Calculated properties

Q: What does r²SCAN ΔSCF on r²SCAN+rVV10 geometries give for a Cl atom (bonded to 3 Ru of the surface; one of 2 alike) of reacted WCl6 (split into Cl4W (on O and Ru) and 2 × Cl (on Ru)) on (2×2)-O_hcp/Ru(0001) at θ_O = 0.25 (areal coverage of 0.99 per square nanometer) (remark: not checked against measurements; other products may be lower)?
A: The BE(Cl 2p3/2) + Φ(adsorbate-free surface) − BE(Cl 2p3/2, Cl bonded to W in WCl6 gas) is -2.14 eV, the Cl 2p3/2 BE shift, initial-state part (adsorbate-free surface WF added, reference: Cl bonded to W in gas-phase WCl6) is 0.30 eV and the electronic relaxation part of the work-function-corrected chlorine 2p3/2 XPS shift vs. Cl attached to W in WCl6 vapour (Φ of the adsorbate-free surface added) is -2.44 eV.

Task: estimate the r²SCAN result for a Ga atom (bonded to 4 O; 2.88 Å from the defect) at an O vacancy holding one H (charge +1; as H on metal; the missing O was bonded to 2 Ga and 1 Zn; nearest metals Ga at 1.8 Å, Ga at 2.2 Å, Zn at 2.4 Å, Ga at 2.9 Å and Ga at 3.1 Å) in amorphous Ga-Zn oxide (Ga:Zn = 5:1) (remark: such values missed their lab check; a learned potential made the glass).
Answer: ⁷¹Ga NMR quadrupolar coupling parameter C_Q 17.2 MHz and quadrupole asymmetry parameter η 0.25

Q: What does PBEsol ΔSCF on r²SCAN+rVV10 geometries give for an O atom (bonded to C, and to Ga of the surface) of intact adsorbed acetylacetone (enol) on bare β-Ga2O3(010) (coverage 0.73 per nm²) (remark: not checked against measurements; the surface is metastable, as it has a lower form; at best metastable, as a reacted form is lower; a bond of the surface opens)?
A: The O 1s XPS chemical shift from O bound to C in gas-phase acetylacetone (Hacac) is 0.46 eV.

Q: What does ωB97M-V/SMD//B3LYP-D4 give for SiF3–OSiH3 + H3O⁺(aq) (Si–O acid hydrolysis, SiO2 cluster model) (associative pathway, 2 additional explicit waters, etchant concentration 1 mol/L) (remark: this method missed its lab check; in ωB97M-V/SMD it lies below a neighboring minimum, so is no barrier from that side; probably too high, as the hydronium must stay beside the bond)?
A: The G_rel of the 3rd TS (Si-O bond-breaking step, T = 25 °C, zero at isolated reactants) is 62.1 kJ/mol.

Q: What does CCSD(T)//ωB97X-D3(BJ) give for the gas-phase dissociative ionization e⁻ + VH(vinyl)3 → VH(vinyl)2 + C2H3⁺ + 2 e⁻ (remark: not checked against measurements; some of this molecule's thresholds have a large triples correction)?
A: The thermochemical reaction threshold ΔE(0 K) is 11.01 eV.

Task: estimate the rev-vdW-DF2 with HSE06 band edges result for Y on Zn's site in MgZnO2 (space group Pmc21) (an ordered alloy, with the pure elements as reservoirs) (remark: not checked against measurements).
Answer: defect formation enthalpy with the Fermi energy at midgap -4.51 eV and ground-state defect charge for EF − EV = Eg/2 1 e

Task: estimate the optB88-vdW//rev-vdW-DF2 result for the reaction Ir(acac)(CO)2* → Ir(acac)(CO)* + CO* on Ir(211) precovered with 5.5 H per nm² (1.82 nm² cell, acac: acetylacetonate) (remark: the same calculation in rev-vdW-DF2 missed its lab check on clean surfaces' barriers).
Answer: transition-state energy relative to the gas-phase reactant -2.72 eV and ΔETS relative to the clean surface (gas-phase reference for both) 1.52 eV

Q: What does rev-vdW-DF2 give for PF(ads) on Mo5Si3(110) with Si termination?
A: The minimum adsorbate–surface P–Mo distance is 2.41 Å and the r(F–P) within the adsorbate is 1.66 Å.